Relaxed structures from a DFT study of Sn on Si's site near the interface of SiO2 on Si3N4

They can include metastable forms and reference structures, such as a clean host or a free molecule. Learned potentials proposed many of the starting structures, and made any amorphous part.

A periodic cell (H11N81O75Si96Sn), relaxed in r2SCAN:
264
Lattice="11.3 0 0 0 11.3 0 0.0291 0.0511 25.4063" pbc="T T T"
O 8.471 8.92 0.058
O 6.333 10.188 0.136
O 9.046 5.908 0.341
N 1.865 6.571 0.328
Si 6.928 8.679 0.265
Si 3.233 9.787 0.295
O 10.566 10.63 0.315
N 10.748 7.897 0.423
Si 9.64 2.236 0.664
O 4.977 5.945 0.697
N 4.237 8.44 0.798
O 11.11 2.91 0.868
N 1.698 9.328 0.869
Si 1.156 1.947 1.009
Si 6.113 4.833 1.053
N 3.801 11.192 1.083
Si 3.495 3.787 1.2
N 8.337 3.11 1.274
Si 5.532 10.954 1.277
Si 10.045 6.633 1.39
N 6.284 1.082 1.61
O 2.56 2.505 1.562
N 5.097 3.546 1.711
N 9.268 0.865 1.828
N 6.646 7.995 1.832
Si 1.575 6.141 1.909
Si 10.635 11.133 1.895
N 11.246 5.521 1.964
Si 7.794 1.622 2.076
N 0.686 0.883 2.232
N 2.741 4.931 2.238
N 7.119 5.311 2.393
Si 5.059 8.466 2.372
Si 1.332 9.21 2.566
Si 5.534 2.203 2.714
Si 8.059 3.926 2.771
N 5.234 10.102 2.8
Si 7.416 6.943 2.939
N 9.176 7.111 2.884
H 10.293 9.045 2.945
N 11 9.768 2.852
Si 3.778 11.054 2.878
N 1.515 7.553 3.045
N 7.094 2.591 3.401
Si 11.017 4.627 3.418
H 3.608 6.979 3.465
N 2.41 10.201 3.504
N 4.319 1.3 3.618
N 0.917 3.436 3.704
N 9.52 3.868 3.705
N 4.429 7.523 3.675
Si 0.728 1.713 3.823
Si 2.434 4.246 3.779
H 9.733 1.855 4.069
N 10.484 1.306 4.454
Si 9.683 6.72 4.524
N 11.191 6.001 4.617
N 6.848 7.383 4.572
N 2.457 5.676 4.666
Si 1.372 6.921 4.687
N 1.975 1.154 4.904
N 3.463 3.535 4.958
Si 3.541 1.876 5.096
N 8.463 5.553 5.105
Si 5.262 7.22 5.144
Si 1.91 10.726 5.09
H 7.424 2.475 5.193
Si 9.058 4.015 5.429
N 0.344 10.415 5.663
Si 10.298 0.317 5.774
N 9.289 7.778 5.84
N 8.083 2.712 5.946
Si 3.322 4.994 5.92
Si 7.807 6.842 5.914
N 4.88 5.676 6.006
N 1.88 7.692 6.184
N 3.086 10.147 6.233
H 10.91 4.956 6.337
N 8.935 10.685 6.267
H 5.566 10.685 6.405
N 5.084 8.282 6.548
N 10.213 4.277 6.624
N 4.188 1.543 6.679
Si 3.372 8.524 6.783
Si 9.312 9.084 6.886
Si 4.295 11.137 6.961
N 10.752 0.854 7.311
N 2.288 5.165 7.338
Si 5.804 5.275 7.419
N 7.021 6.554 7.391
Si 0.377 10.642 7.37
Si 7.487 2.491 7.537
N 6.08 3.546 7.639
Si 1.84 6.792 7.718
N 7.715 9.162 7.743
Si 8 10.898 7.745
Si 6.346 8.137 7.847
N 6.816 0.871 7.913
N 10.778 9.29 7.944
N 1.648 0.207 8.148
Si 4.692 2.554 8.082
Si 10.273 3.792 8.224
N 0.607 3.156 8.267
N 3.177 7.688 8.312
Si 0.548 1.494 8.41
N 8.944 2.717 8.498
Si 1.978 4.067 8.614
N 4.234 10.846 8.691
N 4.913 5.545 8.84
N 3.285 3.093 8.881
N 0.597 6.953 8.927
Si 5.681 0.373 9.233
N 8.896 11.171 9.189
Si 0.253 8.606 9.295
Si 4.306 7.017 9.435
Si 2.613 10.965 9.435
N 5.629 8.147 9.46
Si 9.417 1.472 9.591
N 10.235 4.859 9.568
H 5.289 4.986 9.598
N 5.116 1.863 9.708
N 1.709 9.545 9.872
N 11.101 1.279 9.975
H 9.378 4.843 10.101
N 1.725 4.837 10.15
Si 0.258 5.741 10.189
N 6.483 10.648 10.298
Si 3.583 2.297 10.416
N 2.43 0.992 10.673
Si 8.068 11.18 10.678
Si 5.876 9.139 10.84
N 10.908 8.685 10.887
N 8.448 1.583 10.986
N 3.874 6.497 11.034
H 8.799 7.046 11.032
Si 2.936 5.023 11.346
Si 0.661 0.87 11.378
Si 1.177 9.216 11.467
N 3.677 3.477 11.716
N 11.171 6.249 11.828
Si 9.975 7.538 11.761
O 7.048 8.739 11.932
N 4.473 9.18 11.91
N 8.713 10.758 12.24
Si 3.768 7.643 12.318
N 0.947 10.681 12.28
N 2.038 8.014 12.403
Si 9.087 1.175 12.499
N 10.788 1.606 12.609
O 2.235 5.412 12.776
Si 1.153 6.61 12.929
O 5.607 4.736 12.966
Si 7.442 9.938 13.004
N 6.093 11.067 13.036
Si 4.523 3.534 13.268
N 9.609 8.15 13.322
Si 4.61 10.253 13.311
H 10.181 8.965 13.525
O 3.262 11.137 13.526
O 5.405 2.239 13.605
O 8.047 1.641 13.684
N 4.649 7.057 13.768
Si 1.699 10.755 13.804
O 7.451 6.736 13.94
Si 6.513 1.147 13.964
Si 5.994 5.959 13.952
Si 0.114 1.9 14.15
O 1.187 3.1 14.216
O 0.832 6.875 14.511
Si 8.414 7.939 14.532
O 0.919 0.576 14.635
O 3.599 3.734 14.636
O 1.509 9.431 14.682
N 7.569 9.44 14.655
N 4.841 9.555 14.898
O 10.262 2.199 15.225
Si 4.506 7.93 15.256
Si 2.243 3.298 15.445
O 6.143 5.165 15.377
O 6.397 0.533 15.479
Si 1.517 8.02 15.454
Si 6.281 10.193 15.632
O 3.036 7.638 15.846
O 9.129 7.775 15.973
O 2.396 1.878 16.278
O 5.616 7.419 16.356
O 1.545 4.385 16.488
Si 10.234 2.011 16.824
O 10.494 5.777 16.829
Si 6.312 5.991 16.756
O 0.786 8.233 16.872
O 8.715 1.641 17.163
Si 9.305 6.79 17.24
O 6.137 9.961 17.241
O 0.049 0.941 17.283
O 7.823 6.11 17.337
Si 1.659 0.886 17.393
Si 0.223 4.682 17.427
O 1.952 10.562 17.499
O 10.63 3.358 17.595
O 5.479 5.195 17.856
Si 1.188 9.236 18.095
O 4.637 2.804 18.335
Si 7.935 1.814 18.558
Si 5.811 10.772 18.611
O 6.807 0.71 18.685
O 7.221 3.269 18.679
O 9.675 7.495 18.669
O 11.073 9.705 18.733
O 4.357 0.172 18.771
O 2.229 1.56 18.762
Si 5.734 3.913 18.79
O 0.576 5.161 18.925
Si 3.803 1.656 19.127
O 2.034 8.338 19.187
Si 9.968 8.842 19.547
O 9.023 1.473 19.695
O 8.544 9.568 19.75
O 6.007 9.816 19.911
O 5.541 4.511 20.278
O 3.796 6.564 20.305
Si 0.702 4.952 20.522
Si 2.451 7.473 20.51
O 3.939 2.159 20.665
O 1.825 3.797 20.692
Si 7.345 9.809 20.831
O 1.299 6.404 21.03
O 10.599 8.747 21.055
Si 8.894 0.972 21.23
Si 4.769 5.598 21.185
O 10.637 4.463 21.3
Si 3.067 3.204 21.529
O 7.599 11.296 21.473
O 10.165 0.046 21.59
O 2.817 8.527 21.688
O 8.819 2.401 22
O 5.838 6.45 22.015
O 7.279 8.652 21.961
O 3.817 4.582 22.12
Si 10.804 9.971 22.139
Si 9.992 3.448 22.449
O 1.074 10.32 22.384
O 2.557 2.313 22.749
O 11.141 2.382 22.875
Si 6.863 7.367 22.882
Si 2.169 9.271 22.96
O 8.15 6.443 23.251
O 10.101 9.47 23.501
Si 1.244 2.646 23.612
O 1.112 4.292 23.712
O 9.351 4.252 23.709
O 3.86 6.874 23.82
O 1.276 8.177 23.774
O 3.207 9.899 24.046
Sn 2.549 5.49 24.195
Si 8.37 5.331 24.431
N 6.236 7.82 24.408
H 9.5 1.774 24.715
O 1.399 1.624 24.86
O 3.504 4.019 25.021
O 6.94 4.772 25.005
Si 4.776 7.27 25.108
Si 10.001 9.31 25.103
Si 1.102 8.045 25.386

A periodic cell (H11N81O75Si96Sn, charge +1, net moment 1 μB), relaxed in r2SCAN:
264
Lattice="11.3 0 0 0 11.3 0 0.0291 0.0511 25.4063" pbc="T T T"
O 8.487 8.91 0.093
O 6.345 10.174 0.143
N 1.882 6.559 0.312
Si 6.941 8.667 0.269
Si 3.236 9.778 0.293
O 10.576 10.618 0.307
O 9.041 5.897 0.355
N 10.758 7.886 0.427
Si 9.655 2.215 0.645
O 4.98 5.948 0.712
N 4.247 8.434 0.806
O 11.109 2.908 0.879
N 1.703 9.317 0.868
Si 1.156 1.944 1.008
Si 6.105 4.824 1.043
N 3.803 11.18 1.089
N 8.336 3.077 1.235
Si 3.499 3.778 1.192
Si 5.53 10.935 1.275
Si 10.061 6.62 1.381
N 6.276 1.067 1.6
O 2.559 2.502 1.565
N 5.1 3.536 1.713
N 9.28 0.85 1.841
Si 1.599 6.138 1.892
N 6.662 7.989 1.85
Si 10.649 11.113 1.878
Si 7.79 1.595 2.046
N 11.264 5.522 1.959
N 0.679 0.884 2.24
N 2.754 4.925 2.236
N 7.128 5.288 2.386
Si 5.067 8.455 2.375
Si 1.344 9.201 2.561
Si 5.536 2.19 2.707
Si 8.063 3.894 2.716
N 5.24 10.089 2.808
Si 7.434 6.914 2.92
N 9.187 7.071 2.913
H 10.302 9.034 2.922
N 11.008 9.76 2.854
Si 3.783 11.044 2.88
N 1.536 7.547 3.036
N 7.111 2.571 3.379
Si 11.03 4.638 3.404
H 3.684 6.904 3.467
N 2.412 10.197 3.506
N 4.324 1.292 3.621
N 0.918 3.446 3.712
N 9.508 3.903 3.672
N 4.47 7.498 3.688
H 9.714 1.534 3.844
Si 0.726 1.72 3.825
Si 2.446 4.245 3.774
N 10.476 1.356 4.48
Si 9.731 6.744 4.546
N 11.222 6.002 4.626
N 6.901 7.234 4.598
N 2.487 5.676 4.661
Si 1.41 6.926 4.675
N 1.969 1.157 4.907
N 3.465 3.529 4.959
Si 3.542 1.87 5.095
Si 1.913 10.725 5.088
H 7.408 2.411 5.184
Si 5.284 7.168 5.162
N 8.583 5.521 5.279
Si 9.077 3.891 5.37
N 0.348 10.409 5.667
Si 10.304 0.314 5.77
N 8.061 2.666 5.937
Si 3.326 4.983 5.924
N 9.304 7.79 5.859
N 4.889 5.654 6.029
Si 7.849 6.84 5.99
N 1.899 7.7 6.17
N 3.097 10.151 6.23
H 10.963 4.877 6.254
N 8.937 10.691 6.266
H 5.569 10.678 6.428
N 5.114 8.269 6.531
N 10.24 4.232 6.574
N 4.191 1.543 6.678
Si 3.392 8.528 6.766
Si 9.328 9.106 6.906
Si 4.297 11.141 6.971
N 10.76 0.87 7.294
N 2.282 5.174 7.33
N 7.026 6.551 7.433
Si 0.388 10.654 7.37
Si 7.468 2.484 7.541
Si 5.804 5.268 7.451
N 6.075 3.544 7.645
Si 1.85 6.809 7.708
N 7.725 9.165 7.75
Si 7.999 10.907 7.752
N 6.809 0.874 7.919
Si 6.352 8.145 7.868
N 10.784 9.309 7.95
Si 4.676 2.554 8.085
N 1.65 0.229 8.15
N 0.576 3.19 8.233
Si 10.247 3.816 8.236
N 3.195 7.694 8.296
Si 0.542 1.51 8.401
N 8.933 2.736 8.486
Si 1.971 4.088 8.61
N 4.229 10.853 8.699
N 3.259 3.089 8.871
N 4.905 5.543 8.86
N 0.609 6.973 8.916
Si 5.673 0.381 9.244
N 8.901 11.191 9.188
Si 0.261 8.623 9.3
Si 4.304 7.026 9.444
Si 2.609 10.979 9.444
N 10.211 4.915 9.533
N 5.628 8.156 9.467
Si 9.412 1.494 9.595
H 5.273 4.988 9.626
N 5.101 1.873 9.707
N 1.71 9.557 9.87
N 11.104 1.325 9.967
N 1.704 4.839 10.145
H 9.35 4.921 10.064
Si 0.253 5.77 10.181
N 6.486 10.655 10.293
Si 3.571 2.309 10.423
N 2.421 1.006 10.675
Si 8.068 11.194 10.682
N 10.905 8.7 10.882
Si 5.874 9.151 10.853
N 8.443 1.601 10.984
N 3.853 6.51 11.033
H 8.791 7.068 11.019
Si 2.92 5.033 11.349
Si 0.652 0.89 11.385
Si 1.173 9.231 11.47
N 3.665 3.491 11.712
N 11.161 6.265 11.815
Si 9.963 7.557 11.758
O 7.051 8.753 11.934
N 4.467 9.189 11.909
N 8.709 10.776 12.24
Si 3.759 7.654 12.325
N 0.938 10.698 12.274
N 2.028 8.025 12.4
Si 9.079 1.195 12.504
N 10.783 1.628 12.605
O 2.214 5.42 12.772
Si 1.139 6.624 12.929
O 5.594 4.749 12.963
Si 7.44 9.952 13.012
N 6.088 11.077 13.031
Si 4.513 3.546 13.273
N 9.598 8.162 13.318
Si 4.606 10.263 13.316
H 10.184 8.963 13.537
O 3.254 11.143 13.518
O 5.392 2.246 13.594
O 8.034 1.66 13.68
N 4.637 7.067 13.767
Si 1.691 10.768 13.805
O 7.438 6.748 13.936
Si 6.502 1.159 13.964
Si 5.983 5.969 13.955
Si 0.105 1.917 14.154
O 1.174 3.119 14.222
O 0.815 6.89 14.506
Si 8.404 7.946 14.534
O 0.913 0.592 14.628
O 3.587 3.745 14.633
O 1.493 9.441 14.673
N 7.564 9.452 14.658
N 4.837 9.564 14.898
O 10.245 2.199 15.223
Si 4.496 7.94 15.259
O 6.13 5.174 15.377
O 6.388 0.543 15.476
Si 2.233 3.31 15.451
Si 1.503 8.033 15.454
Si 6.275 10.203 15.638
O 3.023 7.651 15.84
O 9.127 7.78 15.968
O 2.385 1.888 16.277
O 5.604 7.425 16.355
O 1.544 4.4 16.493
Si 10.224 2.017 16.825
O 10.49 5.786 16.831
Si 6.304 5.997 16.758
O 0.774 8.246 16.87
O 8.706 1.651 17.169
Si 9.299 6.798 17.239
O 6.128 9.969 17.244
O 0.041 0.946 17.279
O 7.816 6.12 17.332
Si 1.65 0.895 17.395
Si 0.217 4.691 17.43
O 1.946 10.571 17.498
O 10.628 3.364 17.59
O 5.477 5.201 17.863
Si 1.18 9.247 18.095
O 4.631 2.807 18.335
Si 7.928 1.819 18.566
Si 5.804 10.777 18.618
O 6.802 0.713 18.692
O 7.214 3.274 18.692
O 9.668 7.504 18.667
O 11.067 9.716 18.735
O 4.35 0.175 18.779
O 2.222 1.568 18.763
Si 5.726 3.916 18.794
O 0.566 5.165 18.931
Si 3.796 1.661 19.128
O 2.024 8.342 19.185
Si 9.963 8.848 19.546
O 9.016 1.476 19.703
O 8.54 9.573 19.76
O 6.001 9.816 19.916
O 5.518 4.507 20.285
O 3.793 6.575 20.311
Si 0.693 4.959 20.525
Si 2.444 7.48 20.507
O 3.931 2.167 20.667
O 1.812 3.8 20.704
Si 7.338 9.811 20.835
O 1.297 6.408 21.036
O 10.6 8.75 21.053
Si 8.883 0.973 21.235
Si 4.761 5.605 21.188
O 10.631 4.471 21.313
Si 3.059 3.207 21.53
O 7.59 11.297 21.483
O 10.155 0.048 21.605
O 2.812 8.536 21.686
O 8.813 2.402 22.01
O 5.84 6.443 22.024
O 7.275 8.653 21.969
O 3.797 4.597 22.133
Si 10.797 9.971 22.137
Si 9.988 3.447 22.449
O 1.065 10.327 22.4
O 2.559 2.32 22.759
O 11.139 2.38 22.876
Si 6.868 7.363 22.88
Si 2.165 9.276 22.957
O 8.157 6.44 23.257
O 10.092 9.455 23.499
Si 1.239 2.641 23.613
O 9.355 4.241 23.727
O 1.108 4.283 23.746
O 3.87 6.878 23.82
O 1.274 8.177 23.771
O 3.21 9.892 24.049
Sn 2.569 5.476 24.16
Si 8.372 5.325 24.43
N 6.25 7.806 24.42
H 9.532 1.721 24.709
O 1.391 1.614 24.863
O 3.525 4.019 25.018
O 6.94 4.769 25.007
Si 4.782 7.265 25.109
Si 10.007 9.296 25.095
Si 1.114 8.031 25.377

A periodic cell (H11N81O75Si96Sn), relaxed in HSE06:
264
Lattice="11.3 0 0 0 11.3 0 0.0291 0.0511 25.4063" pbc="T T T"
Si 1.07 7.996 0.001
O 8.466 8.913 0.058
O 6.334 10.184 0.144
O 9.059 5.903 0.339
Si 6.923 8.675 0.269
Si 3.238 9.778 0.304
O 10.556 10.625 0.331
N 1.856 6.574 0.356
N 10.747 7.901 0.446
Si 9.647 2.236 0.687
O 4.985 5.932 0.703
N 4.244 8.434 0.803
O 11.112 2.914 0.894
N 1.703 9.326 0.885
Si 1.158 1.958 1.026
Si 6.122 4.823 1.06
N 3.806 11.183 1.092
Si 3.499 3.785 1.223
N 8.337 3.105 1.291
Si 5.534 10.945 1.288
Si 10.044 6.629 1.4
N 6.29 1.071 1.626
O 2.561 2.508 1.591
N 5.103 3.539 1.722
N 9.275 0.87 1.842
N 6.645 7.988 1.835
Si 1.57 6.145 1.936
Si 10.637 11.135 1.905
N 11.244 5.523 1.984
Si 7.797 1.62 2.088
N 0.69 0.882 2.239
N 2.738 4.93 2.25
N 7.123 5.306 2.399
Si 5.062 8.461 2.378
Si 1.333 9.213 2.578
Si 5.538 2.194 2.721
Si 8.058 3.922 2.785
N 5.234 10.096 2.808
Si 7.415 6.935 2.944
N 9.172 7.108 2.888
H 10.299 9.048 2.948
N 11.003 9.772 2.862
Si 3.779 11.05 2.885
N 1.511 7.557 3.063
N 7.096 2.584 3.411
Si 11.014 4.629 3.436
H 3.601 6.983 3.47
N 2.411 10.202 3.515
N 4.323 1.295 3.625
N 0.909 3.433 3.713
N 9.517 3.868 3.721
N 4.427 7.519 3.678
Si 0.728 1.709 3.828
Si 2.425 4.239 3.785
H 9.744 1.882 4.094
N 10.485 1.305 4.457
Si 9.675 6.717 4.524
N 11.185 6.003 4.629
N 6.841 7.381 4.57
N 2.448 5.67 4.669
Si 1.369 6.918 4.698
N 1.977 1.153 4.905
N 3.455 3.533 4.963
Si 3.541 1.874 5.098
N 8.453 5.557 5.1
Si 5.257 7.214 5.146
Si 1.909 10.729 5.098
H 7.429 2.478 5.192
Si 9.052 4.024 5.44
N 0.341 10.423 5.669
Si 10.297 0.317 5.777
N 9.279 7.779 5.835
Si 3.318 4.993 5.921
Si 7.8 6.849 5.91
N 8.079 2.719 5.95
N 4.876 5.673 6.003
N 1.886 7.686 6.19
N 3.079 10.144 6.242
N 8.935 10.685 6.266
H 10.88 4.988 6.352
H 5.559 10.674 6.422
N 5.079 8.278 6.544
N 10.195 4.3 6.639
N 4.188 1.54 6.678
Si 3.371 8.522 6.786
Si 9.306 9.086 6.881
Si 4.287 11.136 6.968
N 10.739 0.85 7.32
N 2.291 5.163 7.338
Si 5.8 5.274 7.415
N 7.012 6.554 7.382
Si 0.365 10.641 7.375
Si 7.483 2.493 7.539
N 6.076 3.547 7.639
Si 1.848 6.787 7.721
N 7.706 9.162 7.725
Si 7.992 10.896 7.738
Si 6.339 8.135 7.837
N 6.809 0.873 7.91
N 10.771 9.283 7.94
N 1.641 0.209 8.139
Si 4.692 2.55 8.08
Si 10.269 3.794 8.231
N 0.603 3.157 8.264
N 3.179 7.688 8.314
Si 0.544 1.495 8.409
N 8.941 2.717 8.497
Si 1.976 4.066 8.61
N 4.224 10.848 8.695
N 4.913 5.543 8.835
N 3.282 3.09 8.874
N 0.601 6.95 8.922
Si 5.675 0.373 9.228
N 8.888 11.161 9.179
Si 0.253 8.601 9.287
Si 4.312 7.016 9.429
Si 2.603 10.97 9.427
N 5.632 8.146 9.451
Si 9.419 1.458 9.57
N 10.238 4.861 9.573
H 5.288 4.983 9.59
N 5.106 1.861 9.701
N 1.702 9.546 9.857
N 11.098 1.27 9.967
N 1.73 4.839 10.142
H 9.392 4.832 10.122
Si 0.264 5.742 10.184
N 6.478 10.648 10.289
Si 3.574 2.296 10.406
N 2.417 0.994 10.662
Si 8.063 11.179 10.668
Si 5.885 9.135 10.831
N 10.915 8.674 10.88
N 8.452 1.575 10.968
N 3.883 6.489 11.025
H 8.811 7.03 11.022
Si 2.942 5.021 11.336
Si 0.659 0.86 11.366
Si 1.182 9.209 11.453
N 3.672 3.471 11.707
N 11.184 6.248 11.824
Si 9.982 7.529 11.755
O 7.066 8.739 11.91
N 4.491 9.16 11.903
N 8.716 10.758 12.225
Si 3.777 7.63 12.31
N 0.953 10.674 12.263
N 2.051 8.014 12.389
Si 9.089 1.172 12.48
N 10.794 1.594 12.595
O 2.246 5.416 12.765
Si 1.166 6.614 12.918
O 5.593 4.722 12.971
Si 7.453 9.931 12.99
N 6.102 11.052 13.022
Si 4.512 3.518 13.262
N 9.603 8.144 13.31
Si 4.626 10.232 13.299
H 10.178 8.953 13.521
O 3.277 11.109 13.498
O 5.396 2.223 13.588
O 8.039 1.647 13.651
N 4.653 7.049 13.76
Si 1.715 10.745 13.78
Si 6.514 1.14 13.94
Si 5.992 5.948 13.947
O 7.445 6.727 13.925
Si 0.112 1.879 14.141
O 1.14 3.111 14.247
O 0.846 6.884 14.497
Si 8.409 7.927 14.518
O 0.961 0.582 14.606
O 3.577 3.703 14.621
N 7.575 9.432 14.64
O 1.511 9.432 14.667
N 4.856 9.544 14.885
O 10.236 2.103 15.205
Si 4.516 7.923 15.245
Si 2.225 3.294 15.449
O 6.149 5.159 15.37
Si 1.529 8.026 15.443
O 6.41 0.527 15.453
Si 6.291 10.191 15.613
O 3.046 7.644 15.831
O 9.119 7.758 15.958
O 2.38 1.882 16.288
O 5.619 7.406 16.346
O 1.554 4.394 16.491
Si 6.316 5.981 16.748
Si 10.229 1.981 16.807
O 10.502 5.791 16.837
O 0.808 8.241 16.865
O 8.721 1.616 17.18
Si 9.299 6.789 17.235
O 6.141 9.97 17.224
O 0.055 0.938 17.296
O 7.823 6.104 17.331
Si 1.662 0.885 17.406
Si 0.219 4.675 17.412
O 10.617 3.357 17.517
O 1.953 10.564 17.513
O 5.488 5.176 17.842
Si 1.199 9.231 18.099
O 4.648 2.796 18.35
Si 7.942 1.802 18.57
Si 5.819 10.766 18.603
O 6.816 0.699 18.692
O 7.229 3.257 18.679
O 9.658 7.499 18.662
O 11.082 9.682 18.74
O 4.37 0.168 18.772
O 2.244 1.552 18.768
Si 5.747 3.906 18.788
O 0.556 5.105 18.924
Si 3.815 1.647 19.136
O 2.049 8.335 19.187
Si 9.965 8.835 19.55
O 9.02 1.47 19.714
O 8.546 9.564 19.758
O 6.015 9.806 19.898
O 5.565 4.522 20.267
O 3.8 6.557 20.311
Si 0.702 4.931 20.518
Si 2.453 7.46 20.507
O 3.943 2.148 20.672
O 1.832 3.789 20.701
Si 7.343 9.801 20.83
O 1.292 6.393 20.994
O 10.586 8.742 21.061
Si 8.893 0.961 21.244
Si 4.777 5.589 21.182
O 10.641 4.449 21.305
Si 3.076 3.198 21.533
O 7.599 11.284 21.479
O 10.162 11.335 21.61
O 2.803 8.502 21.7
O 8.829 2.387 22.018
O 5.832 6.446 22.021
O 7.267 8.644 21.958
O 3.841 4.564 22.106
Si 10.8 9.958 22.148
O 1.07 10.296 22.388
Si 9.996 3.443 22.456
O 2.562 2.313 22.755
O 11.149 2.391 22.896
Si 6.857 7.362 22.883
Si 2.163 9.254 22.971
O 8.14 6.438 23.258
O 10.109 9.461 23.517
Si 1.255 2.66 23.619
O 1.136 4.304 23.704
O 9.349 4.255 23.705
O 3.855 6.853 23.846
O 1.276 8.168 23.798
O 3.2 9.886 24.056
Sn 2.545 5.491 24.25
Si 8.372 5.329 24.435
N 6.234 7.817 24.411
H 9.513 1.782 24.735
O 1.41 1.654 24.877
O 3.495 4.012 25.045
O 6.951 4.764 25.018
Si 4.783 7.26 25.119
Si 9.996 9.307 25.117
